Computed values

Formula  Space group  Theory  Magnetization M [μB per atom]  observed
Y4Bi2Te3  R-3m  r²SCAN+rVV10  0.0  -
MoYBr6  P321  r²SCAN+D4  0.0  -
Mn2OCl2  Fddd  r²SCAN+U+rVV10  0.0  -
RuTi4Si3  I4/mcm  r2SCAN  0.0  -
CoWN2  P63/mmc  PBE  0.0  -
RhNaGe  P4/nmm  r2SCAN  0.0  -
Hg5S3  C2  HSE06+D3  0.0  -
GdAl2  Fd-3m  PBE  2.5  saturation moment per atom = 2.37 μB
YOF  Pca2_1  HSE06  0.0  -
Sr4As2O  I4/mmm  PBE  0.0  -
MgLi2GeO4  C222_1  r2SCAN  0.0  -
Ga2Zr3  P4/mbm  PBE  0.0  -
LiCsF2  P4/nmm  r²SCAN+rVV10  0.0  -
CoSr2H6  Fm-3m  r2SCAN  0.0  -
Co2FeHf  Fm-3m  r2SCAN  1.4  -
La4Al3O10  I4/mmm  PBE  0.0  -
CoLa3  Pnma  r2SCAN  0.1  -
Pa2NiP2  P63/mmc  r2SCAN  0.0  -
BiPbCs  Imm2  r2SCAN  0.0  -
Na4VO4Cl  P4/nmm  PBE  0.0  -
BaBiO4B  P2_1/m  r2SCAN  0.0  -
HfNi4Pt  F-43m  r2SCAN  0.2  -
IrLaSi  P2_13  r2SCAN  0.0  -
Ti2Ta7Ir11  P4/mmm  PBE  0.0  -
CrMoO3F3  R3  r²SCAN+U  0.0  -
Na2YO5P  P4/nmm  r2SCAN  0.0  -
CsSiO3H  Cc  r²SCAN+rVV10  0.0  -
TlCdSb  Pnma  r²SCAN+rVV10  0.0  -
WCl3  R-3c  r²SCAN+U+rVV10  0.0  -
Li2PtO6H6  C2  r²SCAN+rVV10  0.0  -
NaBF4  Pmn2_1  LDA  0.0  -
Y2GeTe  R-3m  PBE  0.0  -